Task: estimate the r2SCAN + Landauer transport result for Cu at the symmetric Σ5 (310)[001] tilt GB in Mo (bcc) (dopant on Mo site, 6.37 dopant atoms/nm²) (remark: this method missed its lab check on pure metals' clean boundaries; the solute changed the boundary's structure; may not be converged).
Answer: specific resistance added to the clean boundary's 0.296 fΩ m², specific resistance 0.964 fΩ m², mean electron reflection probability 54.2 % and Landauer conductance per area 0.5622 ×10¹⁵ S/m²

Q: What does PBEsol + Landauer transport give for interstitial C solute at the asymmetric 53° boundary with planes (12 -10 -2 3) and (-4 -6 10 13) in hcp Ru (site no. 2 of 123 in order of increasing energy from a machine-learning potential, 0.77 solutes per nm²) (remark: the same calculation in r2SCAN missed its lab check on pure metals' clean boundaries)?
A: The specific resistance added to the clean boundary's is -0.008 fΩ m², the specific resistance is 0.779 fΩ m², the mean electron reflection probability (incident from the (12 -10 -2 3) grain) is 51.5 %, the mean electron reflection probability (incident from the (-4 -6 10 13) grain) is 58.8 % and the Landauer conductance per area is 0.7077 ×10¹⁵ S/m².

Q: What does LAK + Landauer transport give for Al-site Ti in the Σ5 (310)/[001] symmetric tilt GB of NiAl with the CsCl structure (areal solute density 3.86 atoms/nm²) (remark: the same calculation in r2SCAN missed its lab check on pure metals' clean boundaries; the solute changed the boundary's structure; may not be converged)?
A: The specific resistance added to the clean boundary's is 0.336 fΩ m², the specific resistance is 0.931 fΩ m², the mean electron reflection probability is 48.2 % and the Landauer conductance per area is 0.5174 ×10¹⁵ S/m².

Task: estimate the r2SCAN + Landauer transport result for Si-decorated Σ11 (113)[1-10] STGB of FCC Cu (dopant on Cu site, 3.14 dopant atoms/nm²) (remark: this method missed its lab check on pure metals' clean boundaries; may not be converged).
Answer: specific resistance added to the clean boundary's 0.137 fΩ m², specific resistance 0.202 fΩ m², mean electron reflection probability 18.7 % and Landauer conductance per area 0.9225 ×10¹⁵ S/m²

Q: What does LDA + Landauer transport give for Mn solute at the fcc Rh Σ5 (001) twist boundary (dopant on Rh site, 2.77 dopant atoms/nm²) (remark: the same calculation in r2SCAN missed its lab check on pure metals' clean boundaries; what a magnetic solute adds depends strongly on the functional; may not be converged)?
A: The specific resistance added to the clean boundary's is 0.080 fΩ m², the specific resistance is 0.500 fΩ m², the mean electron reflection probability is 54.2 % and the Landauer conductance per area is 1.084 ×10¹⁵ S/m².

Task: estimate the LAK + Landauer transport result for the Σ5 (310)[001] symmetrical tilt grain boundary of CsCl-type RuAl with interstitial boron (areal solute density 1.18 atoms/nm²) (remark: the same calculation in r2SCAN missed its lab check on pure metals' clean boundaries; may not be converged).
Answer: specific resistance added to the clean boundary's -0.32 fΩ m², specific resistance 2.25 fΩ m², mean electron reflection probability 74.6 % and Landauer conductance per area 0.3308 ×10¹⁵ S/m²